Computed values

| crystal | space group | system | theory | remark | result |
|---|---|---|---|---|---|
| amorphous-phase InGaZnO₄ | - | O atom (bonded to 1 In, 1 Ga and 1 Zn; 3.10 Å from the defect) at an O vacancy (charge +2; the missing O was bonded to 2 In and 1 Zn; nearest metals In at 1.9 Å, In at 2.3 Å, Zn at 2.4 Å, Ga at 3.4 Å and Ga at 3.5 Å) | r2SCAN | such values missed their lab check; a learned potential made the glass; includes a lasting rearrangement of the glass | ¹⁷O C_Q 5.44 MHz; quadrupolar asymmetry parameter η_Q 0.16 |
| Al(CH3)I adsorbed on Al-terminated Al3Ti(110) | - | - | rev-vdW-DF2 | this method missed its lab check | formation energy relative to Al(s), CH₄(g), HI(g) and H₂(g) -1.69 eV |
| amorphous form of HfOF₂ | - | reaction Hf* + F* + Hhfac(g) → Hf(hfac)* + HF(g) at a top Hf atom (originally bonded to 6 F), periodic surface cell, 1.39 nm² in area | ωB97M-V//r2SCAN+rVV10 | not checked against measurements; a state may be metastable; one site of one small amorphous model | ΔE_uptake of the ligand -0.39 eV |
| HfZrO₄ | P1̄ | In at the Hf position (In_Hf), atomically ordered alloy | DD-RSH-CAM | this method missed its lab check | (2+/3+) CTL above the VBM 0.43 eV; (2+/3+) CTL below the CBM 6.08 eV; (+/2+) CTL above the VBM 1.28 eV; (+/2+) CTL below the CBM 5.24 eV; (-/+) CTL above the VBM 1.60 eV; (-/+) CTL below the CBM 4.92 eV |
| Si(100)-(2×1) with two H atoms per dimer, one at each end | - | C atom (in C9H24HfN3; bonded to 3 H and C; one of 3 alike) of the adsorbed product of the step Si-H* + Hf(NEtMe)4 → Si-Hf(NEtMe)3* + HNEtMe, adsorbate coverage of 0.85 per nm² | r2SCAN ΔSCF on r2SCAN+rVV10 geometries | not checked against measurements; the product may have lower forms | C 1s binding energy shift relative to C bonded to 3 H and one C in gas-phase Hf(NEtMe)4 -0.01 eV; initial-state part of the C 1s shift (relative to C bonded to 3 H and C in gaseous Hf(NEtMe)4) 0.91 eV; final-state (screening) part of the C 1s shift (relative to C bonded to 3 H and C in gaseous Hf(NEtMe)4) -0.92 eV |
| bare Cu(111) surface | - | (cyclopentadienyl)tris(dimethylamido)hafnium adsorbed on a full inhibitor layer of 1-hexyne (bound by BuCCH → C6H9* + ½ H2; 6.1 per nm²), less one molecule per cell,, lateral cell area 1.48 nm², under 10 Pa of gas | transition-state theory on r2SCAN+rVV10 | not checked against measurements; with estimated vibrations | log₁₀ of the equilibrium fractional surface coverage of the undissociated molecule at 250 °C, reactions excluded -9.8 |
| bare W(110) surface | - | reaction [C5H14NSi]* + Hf(NEtMe)4 → NEtMe* + [C5H14NSi]Hf(NEtMe)3* (Hf(NEtMe)4 = tetrakis(ethylmethylamido)hafnium) at a full inhibitor layer of (dimethylamino)trimethylsilane (bound by SiMe3(NMe2) → SiC5H14N* + ½ H2; 2.0 per nm²), lateral cell area 1.48 nm², under 10 Pa of gas | transition-state theory on r2SCAN+rVV10 | not checked against measurements; from a constrained structure, not a true saddle; with estimated vibrations | log10 A (s⁻¹), reaction from the adsorbed state, 250 °C 9.4; base-10 logarithm of the unimolecular rate constant from the adsorbed state in s⁻¹ at 250 °C -13.0 |
| methylated amorphous SiO2 (a model of SiOCH), with 2.8 Si-CH3 and 1.4 OH per nm² | - | tricarbonyl(cycloheptatriene)molybdenum adsorbed, 1.45 nm² cell | r2SCAN+rVV10 | one patch of a glass that a learned potential made; the slab may have a lower form | difference in cell dipole moment, after minus before adsorption (positive if its positive end points outward) -0.42 e Å; zero-point vibrational energy correction to E_ads 0.04 eV; entropy change on adsorption (harmonic approximation, 250 °C, 1 bar) -203 J/(mol K) |
| zinc blende SiGe | - | Ga at the Si position (Ga_Si), an ordered alloy, charge -1, atom: Ge with 3 Si at 2.39 Å and 1 Ga at 2.41 Å, 2.4 Å from the defect | PBEsol ΔSCF on r2SCAN geometries | such values missed their lab check; one k-point can split like atoms by about 0.3 eV | Ge 2p core-level shift (CLS) referenced to the ideal bulk crystal -0.57 eV |
| hydroxylated monoclinic HfO₂(1̄11) surface (2.3 terminal OH/nm², 2.3 bridging OH/nm²) | - | O atom (in C2H7HfNO; bonded to H and Hf) of the adsorbed product of the step (O)2Hf(NMe2)2* + H2O → (O)2Hf(NMe2)(OH)* + HNMe2 (earlier: Hf(NMe2)4 binds at O-H and loses NMe2 as HNMe2, then the grafted group loses NMe2 as HNMe2 to another O-H), adsorbate coverage of 0.76 per nm² | HSE06 ΔSCF on r2SCAN+rVV10 geometries | its lab check passed, but had no case like this; the product may have lower forms | BE(O 1s) relative to E_vac of the surface prior to adsorption (single-line experimental calibration) 536.61 eV; O 1s CLS relative to the substrate component 1.42 eV |
| bare Mo(110) surface | - | reaction MoCl5 → MoCl4* + Cl* at a full inhibitor layer of butylphosphonic acid (bound by BuPO3H2 → PC4H10O3* + ½ H2; 5.9 per nm²), less one molecule per cell,, lateral cell area 1.54 nm², under 10 Pa of gas | transition-state theory on r2SCAN+rVV10 | not checked against measurements; an unconfirmed saddle; each molecule is taken to wait as the bound ion; the adsorbed precursor is ionized, so this holds only at about one per cell; the inhibitors move aside, over an unknown barrier; the reference layer relaxed to a lower form; with estimated vibrations | Arrhenius activation energy for reaction from the adsorbed state (400 °C) 1.42 eV; log10 A (s⁻¹), reaction from the adsorbed state, 400 °C 12.0; base-10 logarithm of the unimolecular rate constant from the adsorbed state in s⁻¹ at 400 °C 1.3; base-10 logarithm of the per-site forward rate in s⁻¹ at 400 °C, assuming no reverse reaction 1.3 |
| gas-phase reaction SbH2(SiH3) → SbH + SiH4 | - | - | ωB97M-V//PBE0-D3(BJ) | not checked against measurements | ΔH(298 K) of reaction 116.0 kJ mol⁻¹; reaction Gibbs energy, Δ_rG, at T = 298 K and p = 1 bar 83 kJ mol⁻¹; reaction Gibbs energy, Δ_rG, at T = 500 K and p = 1 bar 61 kJ mol⁻¹; reaction Gibbs energy, Δ_rG, at T = 700 K and p = 1 bar 39 kJ mol⁻¹ |
| RhAl | Pm3̄m | Hᵢ migration | r2SCAN+rVV10 on rescaled r2SCAN geometries | not checked against measurements | activation barrier for 3D migration neglecting zero-point vibrational energy 0.35 eV; migration energy E_m for three-dimensional diffusion including r2SCAN ZPE 0.36 eV |
| MoF₅* + H* -> MoF₄* + HF* step on the Si-terminated tetragonal MoSi₂(112) slab | - | - | r2SCAN+rVV10//rev-vdW-DF2 | the same calculation in rev-vdW-DF2 missed its lab check; only an estimate, as no saddle converged; further bonds break past the saddle | E_TS − E_IS, with the reactants adsorbed separately as the initial state 1.99 eV |
| cubic BAs | F4̄3m | Ti at the B position (Ti_B), uncharged, 1 unpaired e⁻, titanium relaxed to a quasi-interstitial position beside the vacated site | PBEsol | its small supercell probably lowers the symmetry; rough, as its electronic state depends on the k-points; sensitive to a small gap between the defect's levels | longitudinal spring constant between titanium and its nearest boron atom among the neighbors of its relaxed and initial positions 7.3 eV/Å²; k_stretch(Ti–B) for the 2nd nearest B neighbouring Ti or its starting site 6.0 eV/Å²; Ti–B stretching force constant for the 3rd nearest B among the neighbors of Ti and of its initial site 6.9 eV/Å²; longitudinal spring constant between titanium and its nearest arsenic atom among the neighbors of its relaxed and initial positions 10.0 eV/Å²; k_stretch(Ti–As) for the 2nd nearest As neighbouring Ti or its starting site 8.3 eV/Å²; Ti–As stretching force constant for the 3rd nearest As among the neighbors of Ti and of its initial site 7.8 eV/Å² |
| amorphous In-Ga-Zn oxide (In:Ga:Zn = 2:1:1) | - | In atom (with a share of the trapped electrons; neighbours O at 2.15, 2.19, 2.23, 2.36 and 2.64 Å; nearest metal In at 3.07 Å; 3.87 Å from the defect) at interstitial H (charge -1; as a hydroxyl; nearest metals Ga at 2.5 Å, Ga at 2.6 Å, In at 2.8 Å, Ga at 3.1 Å and Ga at 3.1 Å) | HSE06 ΔSCF on r2SCAN geometries | not checked against measurements; a learned potential made the glass; it may ionize in a larger cell; metals trap two of the electrons, and in HSE06 such forms are almost never as stable as charge +1; includes a lasting rearrangement of the glass; without the cell's charged background, about 0.2 eV higher per unit of positive charge | In 3d binding energy relative to the average for indium in the defect-free film -0.50 eV |
| TaN | Fm3̄m | silicon atoms randomly occupying tantalum lattice sites, concentration 12% on the tantalum sublattice, 5.8 per 100 sites overall | PBEsol | the perfect host distorts too; part may come from the host's own distortion; many defects may have changed form on relaxing | atomic RMSD from ideal lattice sites 0.25 Å; largest principal strain against the perfect crystal at equal volume (in any cell, uncertain by up to 2 points) 1.1 % |
| hydroxylated monoclinic ZrO2(-111), with 4.5 bridging OH per nm², carrying the product of O-H* + Ru(EtCp)2 → O-Ru(EtCp)* + EtCpH | - | reaction Ru(EtCp)* + H2 → RuH* + EtCpH, 1.33 nm² cell | rev-vdW-DF2//r2SCAN+rVV10 | not checked against measurements; the precursor's own reaction is doubtful | reaction energy before product desorption, relative to the separated reactants -0.18 eV; energy of the separated products relative to the separated reactants 2.56 eV; product desorption energy 2.74 eV |
| wurtzite Al0.67Sc0.33N with Zn on 6.25% of the cation sites and compensating vacancies on 2.08% of the N sites | - | stress-free, one quasi-random Al29Sc16Zn3N47 cell, single domain | r2SCAN+rVV10 | this method missed its lab check | piezoelectric coefficient d33 23.6 pm/V; piezoelectric coefficient d31 -8.5 pm/V; piezoelectric coefficient d15 -2.9 pm/V; effective piezoelectric coefficient d33,f of a clamped film along c 12.79 pm/V |
| gas-phase DI channel e⁻ + CuCl(PH₃) → 2e⁻ + Cu(PH₃)⁺ + Cl | - | - | PBE0-D3(BJ)//ωB97X-D3(BJ) | not checked against measurements | thermochemical onset at 0 K 10.78 eV |
| Ga₂O₃ | C2/m | β-Ga2O3 type, a > c > b, monoclinic angle 104°, [101] tension, other stress components relaxed | r2SCAN | - | energy relative to the unstrained structure at 1% tensile strain 0.4 meV atom⁻¹; energy relative to the unstrained structure at 2.5% tensile strain 2.7 meV atom⁻¹; energy relative to the unstrained structure at 5% tensile strain 11.0 meV atom⁻¹; energy relative to the unstrained structure at 7.5% tensile strain 24.1 meV atom⁻¹; energy relative to the unstrained structure at 8.8% tensile strain 32.4 meV atom⁻¹; energy relative to the unstrained structure at 10% tensile strain 41.4 meV atom⁻¹ |
| Ru(0001) with adsorbed cyclo-CCCHCHCHCH | - | - | optB88-vdW//rev-vdW-DF2 | the same calculation in rev-vdW-DF2 missed its lab check | formation energy ΔE_f with respect to gaseous CH₄ and H₂ 5.83 eV |
| Ni adatom on Si-terminated fluorite NiSi2(311) | - | ideal bulk truncation, energetically most favorable termination | RPBE + transition-state theory with r2SCAN vibrations | the same calculation in r2SCAN missed its lab check on pure metals' adatoms; its lowest form is Ni on Si's site plus Si adatom; a lower path may exist; a lower form of the defect may exist; this ideal face wouldn't be stable in equilibrium | log10 D_defect (cm²/s) at 300 °C, ⊥ [01̄1] -15.3 |
| gaseous Hf(CH3O)3Cp | - | - | ωB97X-D3(BJ) | - | dipole moment μ 1.52 D |
| amorphous Al2O3 with 7.2 OH per nm² | - | reaction O-H* + Ru(tmm)(CO)3 → O-Ru(CO)3(tmm·H)* (Ru(tmm)(CO)3 = tricarbonyl(trimethylenemethane)ruthenium) at a full inhibitor layer of aniline (bound by aniline + OH* → C6H6N* + H2O; 4.5 per nm²), less one molecule per cell,, 1.11 nm² cell, gas at 10 Pa | transition-state theory on optB88-vdW//r2SCAN+rVV10 | not checked against measurements; a surface atom is drawn up, over an unknown barrier; from a constrained structure, not a true saddle; one patch of a glass that a learned potential made; the slab has a lower form; with estimated vibrations | base-10 logarithm of the unimolecular rate constant from the adsorbed state in s⁻¹ at 250 °C -22.2 |
| dissociation step *Ti(HCl)(NH) → *Ti(NH) + *HCl on the (100) facet of TiN terminated by both N and Ti | - | - | harmonic transition-state theory on optB88-vdW//rev-vdW-DF2 | the same calculation in rev-vdW-DF2 missed its lab check on barriers; freeing the products takes more than this barrier; only an estimate, as no saddle converged; a reactant or product has no intact minimum; further bonds break past the saddle | 200 °C forward rate constant, log10(k/s⁻¹) 9.1; 300 °C forward rate constant, log10(k/s⁻¹) 9.8; 400 °C forward rate constant, log10(k/s⁻¹) 10.3 |
| amorphous SiO₂ film with W(110) top and bottom electrodes and 1.8 × 10¹⁴ cm⁻² of extra oxygen | - | O atom (bonded to 2 Si at 1.62 to 1.63 Å with an angle of 133°; 3.2 Å into the amorphous SiO2 from the electrode's outer plane) in a stack | r2SCAN | one small model of the interface; the stack has a lower, rebuilt form | Bader partial charge q of oxygen (ground state) -1.68 e; number of screening electrons drawn onto the core-hole atom in states within roughly 1 eV of the Fermi energy 0.00 |
| gas-phase abstraction Ni(EtCp)2 + H → Ni(cyclo[C(CHCH3)CHCHCHCH])(EtCp) + H2 | - | - | PW6B95-D3(BJ)//ωB97X-D3(BJ) | the same calculation in ωB97M-V missed its lab check on transition metals' reaction enthalpies | molar reaction enthalpy Δ_rH at T = 298 K -87.4 kJ mol⁻¹ |
| gas-phase reaction AgMe → Ag + Me | - | - | PBE0-D3(BJ) | - | R(Ag-C_LG) in the reactant, LG = leaving group 2.091 Å; total Wiberg-Mayer bond order to the leaving ligand 0.95; relaxed force constant of the bond that breaks 164 N/m; q_Bader(leaving ligand) in the reactant -0.20 e; D_e to unrelaxed fragments 205 kJ mol⁻¹ |
| amorphous Ga-Zn oxide (Ga:Zn = 1:5) | - | Zn atom (bonded to 5 O at 1.93 to 2.34 Å), defect-free, quenched sample 2 | r2SCAN with semicore states | such values missed their lab check; a learned potential made the glass | C_Q(⁶⁷Zn) -31.6 MHz |
| bixbyite In₂O₃ | Ia3̄ | N-Si pair (N_O–Si_In), charge +3, spin 1/2, on the In site with 6 O at a mean 2.19 Å, about C1 symmetry, nucleus: In with 5 O at 2.12 to 2.15 Å, 3.0 Å from the atom with the most spin | PBEsol on HSE06 geometries | the isotropic part lacks core polarization | Fermi contact hyperfine parameter a of ¹¹⁵In -14.2 MHz; b(¹¹⁵In) (A∥ = a + 2b) 1.04 MHz |
| gaseous AlMe2(OH) | - | name: hydroxodimethylaluminium | binary-encounter-Bethe (BEB) theory on Hartree-Fock orbitals with an ωB97M-V threshold | not checked against measurements | total electron-impact ionization cross section Q_ion(70 eV) 10.5 Å²; total electron-impact ionization cross section Q_ion(100 eV) 10.2 Å²; total electron-impact ionization cross section Q_ion(200 eV) 8.09 Å²; total electron-impact ionization cross section Q_ion(500 eV) 4.73 Å²; total electron-impact ionization cross section Q_ion(1000 eV) 2.87 Å² |